## ordered In0.375Ga0.125Al0.5Sb0.875As0.125 in #6
r2SCAN meta-GGA results
CBM effective mass: 0.05 m₀

## ordered Hf0.25Zr0.75P in #156, V_P^{0} (site 4 of 4), 32 atoms per supercell
DFT (PBEsol) results
electronic density of states near the Fermi level (within about 0.4 eV): 0.393 states/eV per atom

## VIr5(100) surface in #65, d_slab = 7.6 Å
HISS results
theoretical band gap: 0.00 eV

## Ba2Rh in #164
DFT (PBEsol) results
remark: doubtful
electronic density of states near the Fermi level (within about 0.2 eV): 0.627 states/eV per atom

## Ca5Ge3O in #69
DFT (PBEsol) results
electronic density of states near the Fermi level (within about 0.4 eV): 0.550 states/eV per atom

## ordered W0.75Mo0.25SSe0.5Te0.5 in #156, Se_S^{0} (site 3 of 4), 48 atoms per supercell
HSE06+D3(BJ) results
theoretical energy separation between the highest filled and lowest empty states: 0.000 eV

## SmBi2O4Cl in #123, Br_Cl, sublattice concentration 1/4
PET-OMat-S (machine-learned potential) results
energy of substitution: 0.42 eV

## AgCu3(110) surface in #123, d_slab = 5.7 Å
HSE06 hybrid DFT results
remark: doubtful: it includes the strain energy of another functional's geometry
surface energy per unit area: 1.17 J/m²

## V5Pd7 in #12, B_i^{0}, 36 atoms per supercell
DFT (PBEsol) results
remark: doubtful
total spin moment per cell: 0.246 Bohr magnetons
highest spin moment of any atom: 0.111 Bohr magnetons

## CaInN in P4/nmm
PET-OMat-S (machine-learned potential) results
ΔHf: -0.56 eV per atom

## Pd2Te3 in #166, V_Te^{0} (6-fold site), 35 atoms per supercell
r²SCAN+D3(BJ) results
electronic density of states near the Fermi level (within about 0.4 eV): 0.526 states/eV per atom

## ordered InAs0.5Sb0.5 in #129
r2SCAN meta-GGA results
remark: doubtful
electronic density of states near the Fermi level (within about 0.2 eV): 0.311 states/eV per atom

## RbAu2AsS4(100) surface in #23, d_slab = 9.3 Å
vdW-DF-C09 results
electron affinity: 4.16 eV

## Cs2PoCl2Br4 in #139
DFT (PBEsol) results
remark: doubtful
mh* (harmonic average over directions): 1.481 m₀

## W2Ti3V3Si8 in #25, Zr_W (next to 6 Si, 2 Ti and 4 W), sublattice concentration 1/4
r2SCAN meta-GGA results
a-axis length: 3.088 angstrom
unit-cell parameter b: 7.932 angstrom
c: 9.331 angstrom
average bond length at the dopant site (12 nearest neighbors): 2.836 angstrom
ΔV/V (per-atom volumes): 1.716 %

## SrCuMnSe3 in #11, Mn_Cu^{0}, 24 atoms per supercell
EV93 results
electronic density of states near the Fermi level (within about 0.4 eV): 0.418 states/eV per atom
spin polarization around the Fermi energy: 94.67 %
total spin moment per cell: 22 Bohr magnetons
highest spin moment of any atom: 4.103 Bohr magnetons